Simulation summary

crystal	case	functional	remark	result
unsupported 5-cation-layer (111) slab cleaved from ferroelectric o-Hf0.5Zr0.5O2 (Pca21)	polar axis c, Hf and Zr in alternate planes, with 1 × (O replaced by 2 F) on each face per 45 Å² cell	r2SCAN+rVV10	not checked against measurements	interlayer relaxation between cation layers 1 and 2 relative to the bulk (numbered from the positive polar surface) -1.1 %; interlayer relaxation between cation layers 2 and 3 relative to the bulk (numbered from the positive polar surface) 1.0 %; interlayer relaxation between cation layers 3 and 4 relative to the bulk (numbered from the positive polar surface) 1.0 %; interlayer relaxation between cation layers 4 and 5 relative to the bulk (numbered from the positive polar surface) 1.2 %
wurtzite Al0.67Sc0.33N containing 16.7 at.% boron relative to total cations	(0001) film at +2% biaxial strain, one quasi-random Al24Sc16B8N48 cell, uniform polarization reversal through the layered hexagonal structure	r2SCAN+rVV10	not checked against measurements	barrier height for polarization switching 210.5 meV per formula unit; relative energy of the reversed state (initial state = 0, dopants not redistributed) 56.1 meV per formula unit
diffusion of the As interstitial or interstitialcy along the Σ7 (321)[-111] symmetric tilt grain boundary in diamond-cubic Si	charge 0	DFT-PBEsol	not checked against measurements	segregation energy relative to the same defect in bulk Si (negative = favorable) -2.83 eV
non-crystalline In–Ga–Zn oxide with [In]:[Ga]:[Zn] = 2:2:1	O atom (neighbours Zn at 1.89 Å (which has 4 O), In at 2.05 Å (5 O), In at 2.07 Å (6 O)), defect-free, quenched sample 2, 1 eV broadening, energy scale calibrated to ZnO's measured peak	LAK with a full core hole on r2SCAN geometries	not checked against measurements; a learned potential made the glass	O K-edge XANES peak height (absolute cross section, peak 1 of 5) 0.56 Mb; σ_peak (O K-edge, 2nd of 5 peaks) 0.77 Mb; σ_abs at the 3rd of 5 O K-edge peaks 0.80 Mb; O K-edge XAS peak cross-section (peak 4 of 5) 0.73 Mb; O K-edge XAS peak cross-section (peak 5 of 5) 0.57 Mb